Task: estimate the TM result for trigonal chromium niobium tungsten nitride (CrNbWN₃) [#156] (remark: not the ground state; doubtful).
Answer: DOS within ~0.2 eV of E_F 0.637 states/eV per atom

Task: estimate the rSCAN result for MgIrGa [I4mm] (+1% biaxial strain in the (001) plane).
Answer: DOS within ~0.2 eV of E_F 0.402 states/eV per atom and average Fermi velocity 3.468 10⁵ m/s

Q: What does DFT (LDA) give for hexagonal SrNi₂Cu₃ intermetallic [#191] (on the lattice of SrNi2Zn3)?
A: The DOS within ~0.2 eV of E_F is 0.716 states/eV per atom and the maximum spin magnetic moment on a single atom is 0.000 μB.

Task: estimate the DFT-r2SCAN result for ZrTiNi [P4/nmm] (on the lattice of ZrTiPd).
Answer: DOS within ~0.2 eV of E_F 1.093 states/eV per atom

Task: estimate the DFT (LDA) result for cubic W₃Rh intermetallic [#225].
Answer: DOS within ~0.2 eV of E_F 1.472 states/eV per atom and average Fermi velocity 2.800 10⁵ m/s

Q: What does DFT (LDA) give for trigonal zirconium tungsten nitride (ZrWN) [#157]?
A: The DOS within ~0.2 eV of E_F is 0.329 states/eV per atom.

Q: What does HISS give for tetragonal Ni₂AuZn₃ intermetallic [#123]?
A: The DOS within ~0.2 eV of E_F is 0.250 states/eV per atom.

Task: estimate the PBEsol+SOC result for tetragonal titanium zinc antimonide (TiZn₂Sb) [#119].
Answer: DOS within ~0.2 eV of E_F 0.500 states/eV per atom and average Fermi velocity 3.842 10⁵ m/s

Q: What does optB86b-vdW give for PtGeSi [P4/nmm]?
A: The DOS within ~0.2 eV of E_F is 0.379 states/eV per atom.

Task: estimate the WC result for CuAl3 [Pm-3m].
Answer: DOS within ~0.2 eV of E_F 0.356 states/eV per atom and average Fermi velocity 12.11 10⁵ m/s

Q: What does DFT-PBEsol give for tetragonal barium iron carbide (BaFe₂C₂) [#139]?
A: The DOS within ~0.2 eV of E_F is 0.658 states/eV per atom.

Q: What does r2SCAN+rVV10 give for tetragonal tantalum zinc germanide (TaZnGe₂) [#123]?
A: The DOS within ~0.2 eV of E_F is 0.417 states/eV per atom and the average Fermi velocity is 8.200 10⁵ m/s.

Q: What does MS-B86bl give for tetragonal BaCa₂LaCu intermetallic [#123]?
A: The DOS within ~0.2 eV of E_F is 1.141 states/eV per atom.

Task: estimate the MS-B86bl result for tetragonal Ta₂CuAl intermetallic [#139].
Answer: DOS within ~0.2 eV of E_F 0.445 states/eV per atom and average Fermi velocity 5.427 10⁵ m/s

Q: What does DFT-HSE06 give for hexagonal HfCuIn intermetallic [#194]?
A: The DOS within ~0.2 eV of E_F is 0.565 states/eV per atom.

Task: estimate the OFR2 result for tetragonal LaGeAl₃ [#107].
Answer: DOS within ~0.2 eV of E_F 0.347 states/eV per atom

Q: What does LDA (VWN) give for monoclinic TiSn₂Se₄Te₂ [#12] (at 6 GPa)?
A: The DOS within ~0.2 eV of E_F is 0.428 states/eV per atom.

Q: What does DFT-PBEsol give for TiCuAl [P4/nmm] (on the lattice of VCuAl)?
A: The DOS within ~0.2 eV of E_F is 0.837 states/eV per atom, the direction-averaged Drude plasma frequency is 4.014 eV, the intraband plasma frequency ω_p (E ∥ ab) is 4.417 eV, the ħω_p,c is 3.050 eV, the direction-averaged ρλ is 11.64 10⁻¹⁶ Ω m² and the basal-plane ρλ is 9.935 10⁻¹⁶ Ω m².

Task: estimate the DFT-PBEsol result for Lu4N3 [I4/mmm] (on the lattice of Y4N3).
Answer: DOS within ~0.2 eV of E_F 0.309 states/eV per atom

Q: What does DFT-HSE06 give for rhombohedral Ga₅PN₂Sb₂ [#160]?
A: The DOS within ~0.2 eV of E_F is 0.144 states/eV per atom.

Task: estimate the HISS+SOC result for MgCu4Sn [F-43m].
Answer: DOS within ~0.2 eV of E_F 0.115 states/eV per atom

Task: estimate the r2SCAN+SOC result for rutile CrO₂ (remark: not the ground state).
Answer: DOS within ~0.2 eV of E_F 0.418 states/eV per atom, maximum spin magnetic moment on a single atom 2.026 μB and maximum magnitude of the site-projected orbital moment 0.029 μB

Q: What does r2SCAN+SOC give for WPt5 [P-62m] (at 3 GPa)?
A: The DOS within ~0.2 eV of E_F is 0.986 states/eV per atom.

Q: What does LDA+SOC give for hexagonal niobium palladium silicide (NbPdSi) [#194]?
A: The DOS within ~0.2 eV of E_F is 0.559 states/eV per atom.

Q: What does DFT-r2SCAN give for cubic MgLuCu₂ intermetallic [#225]?
A: The DOS within ~0.2 eV of E_F is 0.620 states/eV per atom, the average Fermi velocity is 5.813 10⁵ m/s, the Voigt–Reuss–Hill shear modulus is 29.57 GPa, the Young's modulus (Voigt–Reuss–Hill average) is 79.17 GPa, the C11 is 116.7 GPa and the C12 is 64.49 GPa.

Task: estimate the DFT-PBEsol result for TiP-type ZrAs (at 2.5 GPa).
Answer: DOS within ~0.2 eV of E_F 0.291 states/eV per atom

Q: What does SOGGA11 give for rhombohedral ordered Ba₀.₅Ca₀.₅ [#166]?
A: The DOS within ~0.2 eV of E_F is 1.748 states/eV per atom, the average Fermi velocity is 2.358 10⁵ m/s, the direction-averaged Drude plasma frequency is 2.076 eV, the intraband plasma frequency ω_p (E ∥ ab) is 2.292 eV, the ħω_p,c is 1.557 eV and the direction-averaged ρλ is 32.73 10⁻¹⁶ Ω m².

Task: estimate the DFT-r2SCAN result for tetragonal La₂Cu intermetallic [#140].
Answer: DOS within ~0.2 eV of E_F 1.158 states/eV per atom, direction-averaged Drude plasma frequency 3.221 eV, intraband plasma frequency ω_p (E ∥ ab) 3.071 eV, ħω_p,c 3.501 eV, direction-averaged ρλ 15.04 10⁻¹⁶ Ω m² and basal-plane ρλ 16.04 10⁻¹⁶ Ω m²

Q: What does r2SCAN+SOC give for tetragonal MoAl₄ intermetallic [#87]?
A: The DOS within ~0.2 eV of E_F is 0.478 states/eV per atom.

Q: What does DFT-PBEsol give for orthorhombic hafnium titanium silicide (HfTiSi) [#46]?
A: The DOS within ~0.2 eV of E_F is 0.479 states/eV per atom, the Voigt–Reuss–Hill shear modulus is 102.1 GPa, the Young's modulus (Voigt–Reuss–Hill average) is 248.7 GPa, the Poisson's ratio (Hill) is 0.218, the aggregate compressional wave velocity V_P is 5.797 km s⁻¹ and the speed of sound (shear waves, polycrystal) is 3.481 km s⁻¹.

Task: estimate the WC result for cubic VCr intermetallic [#221].
Answer: DOS within ~0.2 eV of E_F 0.950 states/eV per atom and average Fermi velocity 4.674 10⁵ m/s

Task: estimate the r2SCAN+rVV10 result for monoclinic molybdenum boride (MoB₃) [#12].
Answer: DOS within ~0.2 eV of E_F 0.292 states/eV per atom